amorphous InGaZnO4, In atom (bonded to 6 O; 3.08 Å from the defect) at interstitial H (charge -1; as a hydroxyl; nearest metals Ga at 2.3 Å, Ga at 2.5 Å, Zn at 2.8 Å, In at 2.9 Å and In at 3.0 Å)
functional: r²SCAN
remark: not checked against measurements; a learned potential made the glass; it may ionize in a larger cell; metals trap two of the electrons, and in HSE06 such forms are almost never as stable as charge +1; includes a lasting rearrangement of the glass; without the cell's charged background, about 0.2 eV higher per unit of positive charge; with the core hole its sign may differ
initial-state In 1s core-level binding energy shift relative to the In average in the defect-free film: -0.47 eV
initial-state In 1s core-level binding energy shift relative to the same atom in the defect-free structure: -0.26 eV